| compound | space group | case | theory | binding energy of the loosest Na atom [eV] | voltage for the loosest Na atom [V] | volume that the loosest Na atom takes up [Å³] | change of the cell's net moment with one Na atom removed [μB] |
|---|---|---|---|---|---|---|---|
| Na4MnO4 | P-1 | element: Na | r²SCAN+U | 1.98 | 1.98 | -2.0 | -1 |